First-principles data

Within HSE06 ΔSCF on r²SCAN+rVV10 geometries, an N atom (in C4H13N2Si; bonded to H, C and Si; donating an H bond to N) of the adsorbed product of the step N-SiH2(NHtBu)* + NH2 → N-SiH(NH2)(NHtBu)* + H (earlier: SiH2(NHtBu)2 binds at N-H and loses NHtBu as tBuNH2) on β-Si3N4(0001) slab terminated by 6.0 NH2 and 6.0 NH per square nanometer of surface (surface concentration Γ = 0.67 nm⁻²) (remark: its lab check passed, but had no case like this; the product may have lower forms) is found to have a N 1s core ionization energy (relative to the vacuum level of the surface with no adsorbate, calibrated using one experimental peak) of 401.99 eV and a ΔEB(N 1s) relative to the substrate line of 1.55 eV.